We ran optB86b-vdW on ScSI in R-3m, No. 166 and found that its CBM effective mass is 2.14 m₀. We ran HISS on rhodium monoarsenide in P63/mmc, No. 194 and found that its density of states within about 0.2 eV of the Fermi energy is 0.417 states/eV per atom and its average vF is 8.018 10⁵ m/s.